Q: What does r²SCAN give for the yttrium gallium oxide Y₄Ga₂O in I4/mmm?
A: The nearest neighbours (Y–O) is 2.27 Å and the nearest neighbours (Y–Ga) is 2.98 Å.

Task: estimate the r²SCAN result for Zr2IrSi in P21/m.
Answer: permittivity at 633 nm (ε1) -1.9 and permittivity at 633 nm (ε2) 18

Task: estimate the r²SCAN+rVV10 result for K2PaBr6 in P21/c.
Answer: theoretical least direct gap 1.26 eV and theoretical band gap with spin-orbit coupling 1.05 eV

Q: What does r²SCAN give for La2Rh4Ge3Si in P-4m2?
A: The reflectance (450 nm) is 45 %, the reflectance (550 nm) is 44 %, the reflectance (633 nm) is 50 % and the reflectance (650 nm) is 52 %.

Q: What does r²SCAN give for the Sc-Ag-Sn compound Sc₄Ag₃Sn in P4/mmm?
A: The volume is 20.6 Å³ per atom.

Task: estimate the r²SCAN+U result for the magnesium manganese oxide MgMn₃O₇ in R-3.
Answer: elastic constant (C11) 324 GPa, elastic constant (C12) 84.2 GPa, elastic constant (C13) 49.3 GPa, elastic constant (C33) 109 GPa, elastic constant (C44) 7.6 GPa and elastic constant (C14) 0.1 GPa

Task: estimate the r²SCAN+U result for CoLiPO₄ in C2/c.
Answer: mean spins with what they induce (Co) 3 μB

Q: What does r²SCAN give for the 155Gd Mössbauer spectrum of K7SrGd2B15O30 in R32?
A: The isomer shift against a source in SmPd3 (Gd) is 0.48 mm/s, the quadrupole coupling (Gd) is -3.94 mm/s, the field gradient Vzz (Gd) is -8.95 ×10²¹ V/m² and the field gradient's asymmetry (Gd) is 0.00.